tetragonal MnCu3Zn12 (P4/mmm) | r²SCAN + spin-orbit coupling | magnetocrystalline anisotropy K: 0.036 MJ/m³ | magnetic anisotropy energy (MAE): 0.048 meV per magnetic atom
rhombohedral BaLa2Ru (R-3m) | r2SCAN | cohesive energy Ec: 4.20 eV/atom | total DOS at the Fermi energy: 0.61 per eV per atom | Sommerfeld parameter γ from the bare DOS at EF: 5.72 mJ/(mol K²) | density: 5.38 g cm⁻³
orthorhombic CaYAuSi3 (Fmmm), 197Au Mössbauer spectrum | r2SCAN | Au quadrupole splitting: 1.58 mm/s | Au-site Vzz: 14.9 ×10²¹ V/m² | EFG asymmetry (Au): 0.12
Ruddlesden-Popper Sr2TiO4 (I4/mmm), on the r2SCAN structure | evGW0 | calculated minimum vertical gap between the valence and conduction bands: 4.53 eV
orthorhombic Y3RhIr2In2Sn (Amm2) | r2SCAN | Sn-site Vzz: 0.70 ×10²¹ V/m² | EFG asymmetry (Sn): 0.50
Ag2GeSe2S (Cmc21) | GW (G0W0 from r²SCAN) | calculated VBM–CBM gap: 1.27 eV
monoclinic La2CoSn2 (C2/m) | r2SCAN | mean Co spin moment together with the spin it induces in its surroundings: 0.92 μ_B
orthorhombic Ag3AuIn2 (Cmmm) | r2SCAN | Au-site Vzz: -3.86 ×10²¹ V/m² | EFG asymmetry (Au): 0.42 | absolute value of eQV_zz/h at the gold nucleus: 51.0 MHz | highest nuclear quadrupole resonance frequency of gold: 26.2 MHz